Simulation summary

barium neodymium copper oxide (Ba4Nd2Cu6O13) (Pmmm)
functional: r²SCAN
shear modulus: 55 GPa
Young's modulus: 141 GPa